M05 gives Hf2PtSe3STe2 [Cm] (+2% biaxial strain in the (001) plane) a calculated VBM–CBM gap of 1.6 eV. M05 gives Al2 In3 P4 Sb1 [R3m] a calculated VBM–CBM gap of 1.7 eV. HSEsol predicts that H3 Hf3 I3 Se2 Te1 [Cm] has a calculated VBM–CBM gap of 2.3 eV. LDA predicts that F1 O4 S1 Tl3 [P-43m] has a calculated VBM–CBM gap of 2.1 eV. LDA (VWN) gives S1 Si1 Te1 [Ima2] a calculated VBM–CBM gap of 0.9 eV. sX-LDA predicts that Pt1 Sr1 Zn1 [P4/nmm] has a calculated VBM–CBM gap of 0.0 eV. HSE06 predicts that Cs1 H4 K3 [I4/mmm] (under 4.5 GPa pressure) has a calculated VBM–CBM gap of 3.2 eV. TM gives Al1 Ge1 La2 [C2] a calculated VBM–CBM gap of 0.0 eV. optPBE-vdW gives Ga1 La1 Si1 [Pmmm] a calculated VBM–CBM gap of 0.0 eV. HSE06 predicts that Al3 As2 N1 [I-4m2] (+4.5% equibiaxial strain in (001), other strain components zero) has a calculated VBM–CBM gap of 1.1 eV. As measured, GaAs0.25Sb0.75 (alloy, F-43m) has a band gap of 0.68 eV (polycrystal, 300 K, optical). LDA predicts that Ga4Sb3As [P3m1] has a calculated VBM–CBM gap of 0.0 eV. BLYP predicts that O1 Ti1 Zr3 [Pm-3m] has a calculated VBM–CBM gap of 0.0 eV. HSE06 gives Pb1 Pd5 [C2/m] a calculated VBM–CBM gap of 0.0 eV. HSE06 predicts that Be1 Mg3 S2 Se1 Te1 [Cm] has a calculated VBM–CBM gap of 3.4 eV. optB88-vdW gives Ir1 Mo2 [P-6m2] a calculated VBM–CBM gap of 0.0 eV. SOGGA11 predicts that B3 N2 P1 [Imm2] (+2.4% biaxial strain parallel to (100)) (remark: doubtful: the gap is so narrow that the bands may be crossed or inverted) has a calculated VBM–CBM gap of 0.0 eV. r2SCAN predicts that Mg3 S5 Te3 Zn5 [P3m1] has a calculated VBM–CBM gap of 0.9 eV. HSE06 predicts that Cs1 Li1 Se1 [P4/nmm] has a calculated VBM–CBM gap of 3.4 eV. HSE06 gives Al1 In1 N4 Sc2 [Pm] (uniaxial strain ∥ [010]: +2%) a calculated VBM–CBM gap of 2.8 eV. N12-SX predicts that Ag1 S1 Tl1 [P3m1] (in the KTlS lattice) has a calculated VBM–CBM gap of 0.9 eV. r2SCAN0 gives SrLu2S2H4 [I4/mmm] (+0.5% uniaxial strain along [100]) a calculated VBM–CBM gap of 2.1 eV. MN12-SX gives Ba4Hf3ZrO12 [P4/mmm] a calculated VBM–CBM gap of 5.1 eV. HSE06 predicts that C1 Lu4 S3 [I4/mmm] (in the Sc4CS3 lattice) has a calculated VBM–CBM gap of 0.0 eV. HISS predicts that Bi1 F6 Rb3 [R3] has a calculated VBM–CBM gap of 6.9 eV.